Simulation summary

SOGGA gives a (110) film of TiCo2Si (about 8 Å thick, with Rh for the outermost Co) a work function of 4.37 eV. r2SCAN meta-GGA predicts that the Cs_K defect in monoclinic KAs2 in C2/m (1 in 12) has a substitutional energy of 0.06 eV.